First-principles data

PtTaN$_2$ [P6$_3$/mmc, #194] by DFT (r2SCAN) => incompressibility 247 GPa
TbFe6Ge4 [R-3m] by DFT (r2SCAN) => calculated density 8.35 g/cm³, E$_{compound}$ − E$_{competing}$ phases 33 meV per atom, N(E$_F$) 0.28 per eV per atom